Simulation summary

crystal  space group  system  functional  remark  result
Sc2HfPt9  P4/mmm  -  SCAN  -  DOS within ~0.4 eV of E_F 0.465 states/eV per atom
orthorhombic CsY2F7  #65  O-for-F substitution (O_F) (site 2 of 3), 1 in 21  r²SCAN  -  total spin magnetic moment of the cell 1 Bohr magnetons; maximum spin magnetic moment on a single atom 0.898 Bohr magnetons
monoclinic SiSTe  #14  2D sheet, 1 layer  DFT-LDA  -  computed E_gap 2.07 eV
orthorhombic Au6CuAl2  #69  -  HSEsol  -  computed E_gap 0.00 eV
tetragonal Ti4PdZn  #123  -  r²SCAN  -  mean atomic volume 16.0 Å³ per atom
tetragonal LuPt2Si2  #129  Sc-for-Lu substitution (Sc_Lu), 1 in 8  r²SCAN  -  lattice parameter a 4.091 Å; c-axis lattice parameter 9.971 Å; mean dopant-site bond length (CN = 16) 3.166 Å; relative variation of the volume per atom -0.358 %
ScCu5  F-43m  -  GGA-PBEsol  -  DOS within ~0.4 eV of E_F 0.534 states/eV per atom
211 MAX phase Ta2AlC  -  As-for-Al substitution (As_Al), 1 in 8  rVV10  doubtful: it includes the strain energy of another functional's geometry  ΔE_sub 1.20 eV